At the optB88-vdW//r2SCAN+rVV10 level, (benzene)(1,3-cyclohexadiene)ruthenium adsorbed on a full inhibitor layer of (dimethylamino)trimethylsilane (bound by SiMe3(NMe2) + H* → SiC3H9* + C2H7N; 2.8 per nm²) on amorphous SiO2 with 4.1 OH per nm² (1.45 nm² cell) (remark: not checked against measurements; one patch of a glass that a learned potential made; the slab has a lower form) shows an adsorption energy for molecular (undissociated) adsorption, negative if favourable of -0.85 eV.